* α-alumina, Re dopant on an Al site (Re(Al)), net spin moment: 1 μB for charge -3, 0 μB for charge -4: r2SCAN meta-GGA (remark: one charge is never the lowest (negative U); an unsure charge correction; such energies were too low in their lab check) vertical optical ionization energy, electron to the conduction band, initial charge state -4 2.35 eV, vertical emission energy for radiative capture of a hole by the defect in charge state -4 4.80 eV
* HfZrO4 (HZO) in #7, N dopant on an O site (N(O)), at an O site coordinated by 2 Hf and 1 Zr (mean distance 2.11 Å), magnetic moment 1 μB in charge state +2 and 0 μB in charge state +1, metastable configuration in charge state +2: r2SCAN meta-GGA (remark: the host also self-traps holes; such energies were too low in their lab check) vertical photoionization energy for hole emission from charge state +2 2.16 eV